crystal	system	theory	remark	result
O-vacancy defect near the interface of an amorphous SiO₂ film on amorphous InGaZnO₄	6.4 Å into the amorphous InGaZnO4 from interface 1, total charge 0, reaction: the O vacancy + H2 → 2 H on its cations	HISS	one path at one site in one model; the reactants have a lower arrangement; not checked against measurements	energy of the initial state with respect to the neutral site plus free H₂ 1.35 eV
GeO₂/Ge(001) interface with a nearby oxygen vacancy	0.6 Å into the amorphous GeO2 from interface 1, total charge 0, reaction: Ge-Ge + H2 → Ge-H + H-Ge	r2SCAN	one path at one site in one model; the bonds that change differ from those named; may include a change elsewhere in the stack; not checked against measurements	energy of the initial state with respect to the neutral site plus free H₂ 0.15 eV; relative energy of the transition state (zero: separated neutral site and H₂ gas molecule) 1.18 eV; E_FS − E(site⁰) − E(H₂, gas) -0.58 eV
regular Al-O bond near the a-HfO₂/a-Al₂O₃ interface	1.3 Å into the amorphous Al2O3 from interface 1, total charge 0, reaction: Al-O + H2 → Al-H + H-O	HSE06	one path at one site in one model; the bonds that change differ from those named; not checked against measurements	energy of the initial state with respect to the neutral site plus free H₂ 0.89 eV; relative energy of the transition state (zero: separated neutral site and H₂ gas molecule) 2.15 eV; E_FS − E(site⁰) − E(H₂, gas) 1.71 eV
O-vacancy defect near the interface of an amorphous HfO₂ film on amorphous In₃GaZn₂O₈	1.2 Å into the amorphous In3GaZn2O8 from interface 1, total charge 0, reaction: the O vacancy + H2 → 2 H on its cations	HISS	one path at one site in one model; not checked against measurements	energy of the initial state with respect to the neutral site plus free H₂ 0.33 eV; relative energy of the transition state (zero: separated neutral site and H₂ gas molecule) 1.32 eV; E_FS − E(site⁰) − E(H₂, gas) -0.34 eV
O vacancy in the near-interface region of amorphous Al₂O₃ on (001)-oriented bixbyite In₂O₃	5.2 Å into the amorphous Al2O3 from interface 1, total charge 0, reaction: the O vacancy + H2 → 2 H on its cations	RPBE	one path at one site in one model; not checked against measurements	energy of the initial state with respect to the neutral site plus free H₂ 1.11 eV; relative energy of the transition state (zero: separated neutral site and H₂ gas molecule) 2.10 eV; E_FS − E(site⁰) − E(H₂, gas) -0.05 eV
O-vacancy defect near the interface of an amorphous Al₂O₃ film on amorphous In₃GaZn₂O₈	2.6 Å into the amorphous In3GaZn2O8 from interface 1, total charge 0, reaction: the O vacancy + H2 → 2 H on its cations	r2SCAN	one path at one site in one model; the reactants have a lower arrangement; not checked against measurements	energy of the initial state with respect to the neutral site plus free H₂ 1.25 eV
O-vacancy defect near the interface of an amorphous HfO₂ film on amorphous InGa₃Zn₂O₈	0.7 Å into the amorphous InGa3Zn2O8 from interface 1, total charge 0, reaction: the O vacancy + H2 → 2 H on its cations	HISS	one path at one site in one model; an end point may not be fully relaxed; may include a change elsewhere in the stack; not checked against measurements	energy of the initial state with respect to the neutral site plus free H₂ 0.30 eV; relative energy of the transition state (zero: separated neutral site and H₂ gas molecule) 1.86 eV
normally bonded Si-Si pair close to the interface in SiO₂-on-Si(001) model 2	1.9 Å into the Si from interface 1, total charge 0, reaction: Si-Si + H2 → Si-H + H-Si	r2SCAN+rVV10	one path at one site in one model; not checked against measurements	energy of the initial state with respect to the neutral site plus free H₂ 0.00 eV; relative energy of the transition state (zero: separated neutral site and H₂ gas molecule) 1.83 eV; E_FS − E(site⁰) − E(H₂, gas) -0.03 eV
O vacancy near the interface in HfO₂/SiO₂/Si(001)	4.5 Å into the amorphous HfO2 from interface 2, the first interface of SiO2 with HfO2, total charge 0, reaction: the O vacancy + H2 → 2 H on its cations	r2SCAN+rVV10	one path at one site in one model; not checked against measurements	energy of the initial state with respect to the neutral site plus free H₂ 0.00 eV; relative energy of the transition state (zero: separated neutral site and H₂ gas molecule) 0.27 eV; E_FS − E(site⁰) − E(H₂, gas) -1.65 eV
O-vacancy defect near the interface of an amorphous Al₂O₃ film on amorphous InGa₃Zn₂O₈	0.7 Å into the amorphous Al2O3 from interface 1, total charge 0, reaction: the O vacancy + H2 → 2 H on its cations	HISS	one path at one site in one model; the reactants have a lower arrangement; not checked against measurements	energy of the initial state with respect to the neutral site plus free H₂ 1.03 eV
O vacancy near the o-Hf₀.₅Zr₀.₅O₂(100)/a-SiO₂ interface	0.3 Å into the orthorhombic Hf0.5Zr0.5O2 from interface 1, total charge 0, reaction: the O vacancy + H2 → 2 H on its cations	RPBE	one path at one site in one model; the bonds that change differ from those named; the reactants have a lower arrangement; not checked against measurements	energy of the initial state with respect to the neutral site plus free H₂ 0.91 eV
V_O defect in the interface region of Al₂O₃ on GaN(0001)	2.7 Å into the amorphous Al2O3 from interface 1, the Ga face, (0001), of GaN against Al2O3, total charge 0, reaction: the O vacancy + H2 → 2 H on its cations	RPBE	one path at one site in one model; the reactants have a lower arrangement; not checked against measurements	energy of the initial state with respect to the neutral site plus free H₂ 1.72 eV
O-vacancy defect near the interface of an amorphous HfO₂ film on amorphous SiO₂	2.7 Å into the amorphous HfO2 from interface 1, total charge 0, reaction: the O vacancy + H2 → 2 H on its cations	HISS	one path at one site in one model; an end point may not be fully relaxed; not checked against measurements	energy of the initial state with respect to the neutral site plus free H₂ 1.57 eV